SnGe2Si (space group I-42d, No. 122) | r²SCAN | density ρ: 4.92 g cm⁻³ | decomposition energy ΔEd (compound minus competing phases): 38 meV atom⁻¹ | cohesive energy (E_coh): 3.87 eV/atom
MnP-type PtGe (space group Pnma) | r²SCAN | density ρ: 13.54 g cm⁻³ | decomposition energy ΔEd (compound minus competing phases): -32 meV atom⁻¹ | cohesive energy (E_coh): 5.25 eV/atom | electronic density of states at the Fermi level N(EF): 0.24 per eV per atom
K2TcO3F3 (space group P3m1, No. 156) | r2SCAN+rVV10 | density ρ: 3.65 g cm⁻³ | decomposition energy ΔEd (compound minus competing phases): -54 meV atom⁻¹
TiMo2 (space group Cmmm, No. 65) | r²SCAN | density ρ: 8.49 g cm⁻³ | decomposition energy ΔEd (compound minus competing phases): 76 meV atom⁻¹ | cohesive energy (E_coh): 5.39 eV/atom | electronic density of states at the Fermi level N(EF): 1.07 per eV per atom
Ir3BeGa2 (space group P4mm, No. 99) | r²SCAN | density ρ: 15.64 g cm⁻³ | decomposition energy ΔEd (compound minus competing phases): -1 meV atom⁻¹ | cohesive energy (E_coh): 5.65 eV/atom | electronic density of states at the Fermi level N(EF): 0.15 per eV per atom
Co16Al14SiB (space group Cm, No. 8) | r²SCAN | density ρ: 6.38 g cm⁻³ | decomposition energy ΔEd (compound minus competing phases): 48 meV atom⁻¹ | cohesive energy (E_coh): 4.75 eV/atom | electronic density of states at the Fermi level N(EF): 0.26 per eV per atom
Ta2Ge2C (space group P63/mmc, No. 194) | r²SCAN | density ρ: 11.18 g cm⁻³ | cohesive energy (E_coh): 6.56 eV/atom | electronic density of states at the Fermi level N(EF): 0.426 per eV per atom
Nb2Ag2Hg7Pb5S4 (space group P3m1, No. 156) | r²SCAN | density ρ: 10.16 g cm⁻³ | cohesive energy (E_coh): 2.74 eV/atom | electronic density of states at the Fermi level N(EF): 0.402 per eV per atom
CuZn2AlP8 (space group P21/c, No. 14) | r2SCAN+rVV10 | density ρ: 3.40 g cm⁻³ | decomposition energy ΔEd (compound minus competing phases): 31 meV atom⁻¹ | cohesive energy (E_coh): 3.60 eV/atom
Mo9O23F8 (space group Pc) | r2SCAN+U+rVV10 | density ρ: 4.35 g cm⁻³ | decomposition energy ΔEd (compound minus competing phases): 6 meV atom⁻¹
La4PoTe5 (space group Pmc21, No. 26) | r2SCAN+rVV10 | density ρ: 6.73 g cm⁻³ | decomposition energy ΔEd (compound minus competing phases): 3 meV atom⁻¹ | cohesive energy (E_coh): 5.02 eV/atom
NaBiSe2 (space group Fd-3m) | r2SCAN+rVV10 | density ρ: 6.16 g cm⁻³ | decomposition energy ΔEd (compound minus competing phases): -76 meV atom⁻¹ | cohesive energy (E_coh): 3.12 eV/atom; vs experiment: NaBiSe2 (NaCl type, disordered cations, Fm-3m): density 6.4 g/cm³ (powder, pycnometer)